First-principles data

crystal, space group, case, experiment, method, remark, E_vac − E_CBM [eV]
Ga2AsSb, P3m1, "(11-20)-oriented surface, thickness t = 10.6 Å", -, LAK, -, 3.88
GaInPAs, R3m, "(11-20)-oriented surface, thickness t = 12.4 Å", -, HSE06@PBE, -, 3.90
AlGa2P2As, I-4m2, "(100)-oriented surface, thickness t = 7.8 Å", -, PBEsol, -, 4.26
chalcopyrite InCuSe2, -, "(110)-oriented surface, thickness t = 6.1 Å", "InCuSe2 (chalcopyrite, I-42d): electron affinity = 4.7 eV", PBE+D3(BJ), -, 4.45
Zn3SSeTe, P3m1, "(11-20)-oriented surface, thickness t = 4.1 Å", -, PBE0@PBE, -, 2.64
Pt2ZrHfSe8, -, 2D sheet, -, PBE0@PBE, -, 4.10
MgGeO3, C2/m, "(001)-oriented surface, thickness t = 22.9 Å", -, r2SCAN, -, 4.61
Al2CTe, R3m, "(11-20) surface, 7.2 Å film", -, WC, -, 3.82
vacancy-ordered double perovskite HfCs2Cl6, -, "(111)-oriented surface, thickness t = 11.9 Å", -, PBE, -, 2.53
GaIn2As3, I-4m2, "(100)-oriented surface, thickness t = 6.3 Å", -, HSE03, -, 4.49
AlGa2As3, Imm2, "(100)-oriented surface, thickness t = 10.1 Å", -, PBE+D3(BJ), -, 4.17
vacancy-ordered double perovskite PtCs2Br6, -, "(110)-oriented surface, thickness t = 15.0 Å", -, PBEsol, -, 5.04
ZrTiO4, I-4m2, "(100) surface, 7.8 Å film", -, r2SCAN, -, 3.65
Ca2Si, Fm-3m, "(111) surface, 16.6 Å film", -, PBEsol, -, 2.26
IrSbTe, Pca21, "(100)-oriented surface, thickness t = 9.6 Å", -, HSE06@PBE, "doubtful: the step to a band edge, which was taken from another method's bands, may not hold here", 4.57
ZnSb2O6, P42/mnm, "(100)-oriented surface, thickness t = 4.7 Å", -, PBEsol, -, 6.15
MgCdSTe, P3m1, "(11-20)-oriented surface, thickness t = 4.3 Å", -, HSE06@PBE, -, 3.15
B2NP, R3m, "(11-20)-oriented surface, thickness t = 7.2 Å", -, PBEsol, -, 4.93
BiSbSe2Te, C2/m, "2D sheet, thickness of 2 layers", -, PBE+D3(BJ), -, 4.73
AlY2ScO6, P-6m2, "(11-20)-oriented surface, thickness t = 3.5 Å", -, r2SCAN+D3(BJ), -, 2.01
beta-PbO, Pbcm, "sheet, 4 layers", -, r2SCAN+rVV10, -, 2.44
AlCl3, C2/m, "2D sheet, 1L", -, r2SCAN+D4, -, 1.98
Zn2HgCdS4, Cm, "(010)-oriented surface, thickness t = 3.9 Å", -, r2SCAN, -, 3.59
MoSSe, P3m1, "2D sheet, thickness of 5 layers", -, r2SCAN+rVV10, doubtful, 3.84
antifluorite Mg2Ge, Fm-3m, "(111) surface, 3.7 Å film", -, WC, -, 2.87
TiHfO4, C2/m, "(100)-oriented surface, thickness t = 10.0 Å", -, PBEsol, -, 4.06
Bi2O2S, I4/mmm, "(100)-oriented surface, thickness t = 7.6 Å", -, HSE06@PBE, -, 3.05
GaInSe2, -, 2D sheet, -, HSE06@PBE, doubtful, 4.37
AlInCu2O4, C2/m, "(010)-oriented surface, thickness t = 7.6 Å", -, vdW-DF-C09, -, 4.47
W4SeS7, -, "neutral missing S atom (site 2 of 3) in a sheet, 36-atom supercell", -, r2SCAN, doubtful, 4.49
TiZnO2Cl2, -, "S-for-Cl substitution (next to 2 Ti) in a sheet, substitution level 1/8", -, PBE, doubtful, 6.74
BiSbS3, R3m, "2D sheet, thickness of 3 layers", -, PBE+D3(BJ), doubtful, 5.19